First-principles data

| formula | case | theory | remark | result |
|---|---|---|---|---|
| SiO2 on 4H-SiC(1-100) | C atom (bonded to 3 Si at 1.78 to 1.81 Å; 1.9 Å from the defect's centre; 1.2 Å into the 4H-SiC from the interface) at interstitial H (charge -1; 0.6 Å into the amorphous SiO2 from the interface) in a stack | PBEsol ΔSCF on HSE06 geometries | atoms' shifts narrowly missed their lab check; one small model of the interface; the H stays a proton, with its electrons on the stack's own atoms | C 1s BE shift (reference: mean peak position inside defect-free 4H-SiC) -1.86 eV; initial-state C 1s CLS vs. the mean line of the defect-free 4H-SiC interior -1.85 eV; C 1s final-state shift with respect to the mean line in the interior of pristine 4H-SiC -0.01 eV |
| bare, unpassivated (-111) surface of the monoclinic polymorph of HfO2 | C atom (bonded to H, 2 C and Ru, and to Hf of the surface) of intact adsorbed Ru(EtCp)2, coverage 0.76 per nm² | PBEsol ΔSCF on r²SCAN+rVV10 geometries | not checked against measurements | core-level C 1s binding-energy shift (relative to C bonded to H, 2 C and Ru in gaseous Ru(EtCp)2, 1.43, 1.43 and 2.18 Å from its heavy neighbours) -0.08 eV |
| dried amorphous SiO2, with strained, exposed Si and 1.4 free OH per nm² | C atom (in C3H9HfO3; bonded to 3 H and O; C-O 1.40 Å; one of 2 alike) of reacted Hf(OMe)4 (split into C3H9HfO3 (on O and Si) and CH3O (on Si)), coverage 0.69 per nm² | PBEsol ΔSCF on r²SCAN+rVV10 geometries | not checked against measurements; one small patch, and a learned potential made the glass; the surface is metastable, as it has a lower form; other products may be lower | Eb(C 1s) − Eb(1s of C bonded to 3 H and O in gaseous Hf(OMe)4) -0.32 eV |
| Ru(0001)-(2×2) with 0.25 ML of O in hcp sites | C atom (in C3H9Si; bonded to 3 H and Si; one of 3 alike) of reacted SiHMe3 (split into C3H9Si (on O) and H (on Ru)), coverage 0.99 per nm² | r²SCAN ΔSCF on r²SCAN+rVV10 geometries | not checked against measurements; other products may be lower; the hole is probably overscreened in this small cell | core-level C 1s binding-energy shift (relative to C bonded to 3 H and Si in gaseous SiHMe3, after adding the adsorbate-free surface's work function) -0.56 eV; final-state (screening) part of the C 1s shift (relative to C bonded to 3 H and Si in gaseous SiHMe3, after adding the adsorbate-free surface's work function) -1.67 eV |
| bare Ir(111) surface | C atom (bonded to 3 H and C; one of 2 alike) of intact adsorbed iPrOH, coverage 0.98 per nm² | PBEsol ΔSCF on r²SCAN+rVV10 geometries | not checked against measurements | core-level C 1s binding-energy shift (relative to C bonded to 3 H and C in gaseous iPrOH, after adding the adsorbate-free surface's work function) -0.67 eV |
| a-InGaZnO4 (6.9 OH/nm²) | C atom (in a molecule with no bond to the surface; bonded to 3 H and N; one of 2 alike) of intact adsorbed SiMe3(NMe2), coverage 0.86 per nm² | PBEsol ΔSCF on r²SCAN+rVV10 geometries | not checked against measurements; one small patch, and a learned potential made the glass; the surface is metastable, as it has a lower form | EB(C 1s) − EB(C 1s of C bonded to 3 H and one N in SiMe3(NMe2) gas) -0.69 eV |
| bare Mo(110) surface | C atom (in C2H6N; bonded to 3 H and N; one of 2 alike) of the adsorbed product of the step Hf(NMe2)4 → Hf(NMe2)3* + NMe2*, coverage 0.89 per nm² | RPBE ΔSCF on r²SCAN+rVV10 geometries | not checked against measurements; the product may have lower forms | C 1s core-level shift (CLS) referenced to C with 3 H and one N as neighbors in the free Hf(NMe2)4 molecule, with the adsorbate-free substrate's work function added -1.07 eV |
| a-Si3N4 surface at coverages of 4.3 nm⁻² for NH2 and 4.3 nm⁻² for NH | C atom (in C7H6O; bonded to H, O and C, and to N of the surface) of reacted benzaldehyde (inserted into a surface Si-N bond), coverage 0.86 per nm² | HSE06 ΔSCF on r²SCAN+rVV10 geometries | not checked against measurements; one small patch, and a learned potential made the glass; the surface is metastable, as it has a lower form; other products may be lower | core-level C 1s binding-energy shift (relative to C bonded to H, O and C in gaseous benzaldehyde) -1.22 eV |